Simulation summary

We ran DFT (PBE) on Li3TlTe2Se (P4/mmm) (remark: doubtful: the cell and its end members may not have kept one structure) and found that its energy of mixing from Li3TlTe3 and Li3TlSe3 in the Pm-3m structure is 17.55 meV/atom.